scheelite-type CaSeO₄ (on the lattice of CaMoO4) was studied in AM05, where its calculated E_g equals 3.5 eV. Y3ScGeBiTe2 in Pm was studied in WC, where its calculated E_g equals 0.0 eV. Within HSE06, CsHSe in P21/m is found to have a calculated E_g of 3.7 eV. Ag₃AlGa₂S₆ in P31m (P31m order with 33% unlike pairs) was studied in LDA, where its calculated E_g equals 0.8 eV. NpIr₂Si₂ in P4/nmm (+2.25% uniaxial strain along [001]) was studied in HSE06 (remark: not the ground state), where its calculated E_g equals 0.0 eV. Within DD-r²SCANH, C₂Cl₄N₃P in Cmcm is found to have a calculated E_g of 6.9 eV. Within HSE12, IrNi6Au in P4/mmm (on the lattice of IrNi6Cu) is found to have a calculated E_g of 0.0 eV. Within PBEsol, CN in Pnnm (at 8 GPa) (remark: doubtful: the k-points may have missed a band edge, or a crossing of bands) is found to have a calculated E_g of 3.9 eV.